{"formula": "tetragonal ZnPtS2(001) slab", "sg": "P4_2/mmc", "xc": "r²SCAN", "ionization energy [eV]": 5.24}
{"formula": "monoclinic TiNi2Si2Bi", "sg": "Pm", "xc": "r²SCAN", "remark": "the magnetic order is undecided", "net moment [μB/atom]": 0.01}
{"formula": "monoclinic NiMoO3", "sg": "P2_1/m", "xc": "r2SCAN+U", "density [g/cm³]": 6.26, "energy above competing phases [meV/atom]": 45, "states at Fermi level [per eV per atom]": 0.07}
{"formula": "tetragonal TiTcO4", "sg": "I4_1md", "case": "elements: metals", "xc": "r2SCAN+U", "energy of the cheapest swap of two unlike atoms [eV]": -0.01}